We ran r2SCAN+rVV10 on the reaction Si-O + HBr → Si-Br + H-O of one molecule with one Si-O bond in OSG (SiCOH) with two methyl groups per three Si atoms (modeled as Si₂₇C₁₈O₄₅H₅₄) (at one 1.61 Å bond picked as typical, with the attacked Si bonded to 4 O, and the leaving O to 2 Si at an angle of 145° to the bond, in the product) (remark: the glass is a bond-switching model) and found that its distance from the attacked Si to the leaving O is 3.61 Å, its distance from the attacked Si to the molecule's Br is 2.19 Å, its distance from the molecule's Br to the transferred H is 2.92 Å and its distance from the leaving O to the transferred H is 0.97 Å.

When the reaction Si-O + HF → Si-F + H-O of one molecule with one Si-O bond in a-MgSiO₃ (at one 1.59 Å bond picked for a low transition state, with the attacked Si bonded to 4 O, and the leaving O to 1 Si and 2 Mg at angles of 90° and 135° to the bond, with the molecule beside it, before it reacts) is calculated with r2SCAN+rVV10 (remark: a learned potential made the glass; other bonds change too), the distance from the attacked Si to the leaving O is 1.63 Å, the distance from the attacked Si to the molecule's F is 3.19 Å, the distance from the molecule's F to the transferred H is 1.08 Å and the distance from the leaving O to the transferred H is 1.36 Å.

When the reaction Si-O + H2O → Si-OH + H-O of one molecule with one Si-O bond in amorphous Si4O5N2 (at one 1.65 Å bond picked for a low transition state, with the attacked Si bonded to 2 O and 2 N, and the leaving O to 2 Si at an angle of 91° to the bond, with the molecule beside it, before it reacts) is calculated with r2SCAN+rVV10 (remark: a learned potential made the glass), the distance from the attacked Si to the leaving O is 1.72 Å, the distance from the attacked Si to the molecule's O is 1.79 Å, the distance from the molecule's O to the transferred H is 0.97 Å and the distance from the leaving O to the transferred H is 2.23 Å.

When the reaction Si-O + H2 → Si-H + H-O of one molecule with one Si-O bond in a-SiO₂ (at one 1.62 Å bond picked as typical, with the attacked Si bonded to 4 O, and the leaving O to 2 Si at an angle of 139° to the bond, in the product) is calculated with r2SCAN+rVV10 (remark: a learned potential made the glass), the distance from the attacked Si to the leaving O is 3.11 Å, the distance from the attacked Si to the molecule's attacking H is 1.45 Å, the distance from the molecule's attacking H to the transferred H is 2.33 Å and the distance from the leaving O to the transferred H is 0.97 Å.

We ran r2SCAN+rVV10 on the reaction Si-O + H2O → Si-OH + H-O of one molecule with one Si-O bond in a-Al₂SiO₅ (at one 1.61 Å bond picked for a low transition state, with the attacked Si bonded to 4 O, and the leaving O to 1 Si and 1 Al at an angle of 122° to the bond, with the molecule beside it, before it reacts) (remark: a learned potential made the glass; other bonds change too) and found that its distance from the attacked Si to the leaving O is 1.63 Å, its distance from the attacked Si to the molecule's O is 3.07 Å, its distance from the molecule's O to the transferred H is 0.99 Å and its distance from the leaving O to the transferred H is 2.89 Å.

We ran r2SCAN+rVV10 on the reaction Si-O + HF → Si-F + H-O of one molecule with one Si-O bond in amorphous Hf2Si2O5N2 (at one 1.62 Å bond picked for a low transition state, with the attacked Si bonded to 3 O and 1 N, and the leaving O to 2 Si at an angle of 132° to the bond, in the product) (remark: a learned potential made the glass; other bonds change too; the molecule splits at another bond first; the attacked bond doesn't fully break) and found that its distance from the attacked Si to the leaving O is 1.91 Å, its distance from the attacked Si to the molecule's F is 1.78 Å, its distance from the molecule's F to the transferred H is 3.24 Å and its distance from the leaving O to the transferred H is 1.00 Å.

When the reaction Si-O + H2O → Si-OH + H-O of one molecule with one Si-O bond in a-CaMgSi₂O₆ (at one 1.68 Å bond picked as typical, with the attacked Si bonded to 4 O, and the leaving O to 2 Si and 1 Ca at angles of 89° and 124° to the bond, with the molecule beside it, before it reacts) is calculated with r2SCAN+rVV10 (remark: a learned potential made the glass; other bonds change too), the distance from the attacked Si to the leaving O is 1.66 Å, the distance from the attacked Si to the molecule's O is 3.64 Å, the distance from the molecule's O to the transferred H is 1.00 Å and the distance from the leaving O to the transferred H is 3.42 Å.

We ran r2SCAN+rVV10 on the reaction Si-O + H2 → Si-H + H-O of one molecule with one Si-O bond in Si₂₂C₂₂O₃₃H₆₆ model of organosilicate glass (SiCOH) with a methyl-to-silicon ratio of 1 (at one 1.64 Å bond picked for a low transition state, with the attacked Si bonded to 2 O and 2 C, and the leaving O to 2 Si at an angle of 137° to the bond, in the product) (remark: the glass is a bond-switching model) and found that its distance from the attacked Si to the leaving O is 3.27 Å, its distance from the attacked Si to the molecule's attacking H is 1.48 Å, its distance from the molecule's attacking H to the transferred H is 2.47 Å and its distance from the leaving O to the transferred H is 0.98 Å.